{"formula": "silicon vacancy near the interface between SiO₂ and Si(001) in model 3", "case": "0.5 Å into the Si from interface 1, at a site bonded to 4 Si", "xc": "TASK", "remark": "one site in one model; one charge is only metastable; includes a wider rearrangement of the stack; its rebonding leaves an atom further out short of a bond; the same calculation in HSE06 missed its lab check", "energy of the 0/-2 charge transition level above the valence-band maximum of silicon [eV]": 1.79, "energy of the -1/-2 charge transition level above the valence-band maximum of silicon [eV]": 1.68}